{"formula": "NbW3S4Te4", "sg": "R3m, #160", "xc": "r2SCAN+D3(BJ)-ATM", "remark": "doubtful: it includes the strain energy of another functional's geometry", "E_mix (ref. WSTe and NbSTe, both R3m) [meV per atom]": -2.758}